Computed values

RuO4 adsorbed on a full inhibitor layer of 1,2,4-triazole (bound by triazole + OH* → C2H2N3* + H2O; 3.4 per nm²) on amorphous SiO2 with 4.1 OH per nm² (1.45 nm² cell) was studied in r²SCAN+rVV10 (remark: one patch of a glass that a learned potential made; the slab has a lower form), where its smallest separation between an Ru atom of the molecule and an N atom of an inhibitor equals 3.00 angstrom, its precursor Ru height relative to the top of the undisturbed layer (highest heavy atom) equals -0.6 angstrom and its net Bader charge on the adsorbed molecule equals -0.06 e.